DFT results

- amorphous SiO₂ slab terminated with OH at an areal density of 4.1 nm⁻², etch step (*O)3SiF + Cl2(g) → (*O)2SiClF + *OCl (Cl2 breaking the Si-O back bond), cleavage of the 1.63 Å bond of the Si initially coordinated by F at 1.59 Å and O at 1.60, 1.63 and 1.63 Å, cell area 1.45 nm²: r2SCAN+rVV10 (remark: one patch of a glass that a learned potential made; one site of one small amorphous model; the reference surface relaxed to a lower form; the surface is metastable, as it has a lower form) zero-point correction to the adsorption energy before reaction 0.01 eV, zero-point correction to the reaction energy (from the separated reactants to the product) 0.01 eV